Within optB86b-vdW, MgZnPt2O6 in R3 is found to have a calculated Eg of 1.1 eV.